First-principles data

| Formula | Space group | System | Theory | Shortest boron-titanium distance [angstrom] | d(B–V_N) with the vacancy at the nearest ideal N site [angstrom] |
|---|---|---|---|---|---|
| Ti2N | P42/mnm | B trapped at a vacancy of N, B next to 6 Ti | DFT-r2SCAN | 2.13 | 0.00 |